Task: estimate the LAK on r2SCAN geometries result for an O atom (neighbours Zn at 2.00 Å (which has 4 O), In at 2.24 Å (6 O), In at 2.25 Å (6 O), In at 2.26 Å (6 O); 2.58 Å from the defect) at interstitial H (charge 0; as H on metal; nearest metals Zn at 1.8 Å, Zn at 1.9 Å, In at 2.5 Å, Ga at 2.8 Å and Zn at 3.4 Å) in amorphous phase of InGaZnO₄ (3 K/ps quench) (remark: a learned potential made the glass; the structure isn't a minimum in HSE06; this form is never the stable one in HSE06).
Answer: isotropic ¹⁷O hyperfine coupling -27.6 MHz, principal ¹⁷O hyperfine value (smallest in size) -12.0 MHz, principal ¹⁷O hyperfine value (middle in size) -12.3 MHz and principal ¹⁷O hyperfine value (largest in size) -58.4 MHz